Computed values

aqueous [Mg(NH2OH)(H2O)5]²⁺, octahedral, singlet, ligand bound by 1 O on N, protonated at amine N; ligand, in any protonation state: hydroxylamine by B3LYP-D4/C-PCM with 12 explicit outer waters -> mean bond length from Mg to the ligand's O on N 2.095 Å, mean Mg–O(water) bond distance 2.102 Å, nHB donated to outer-shell waters 11, number of hydrogen bonds donated to the solute by outer-shell water molecules 4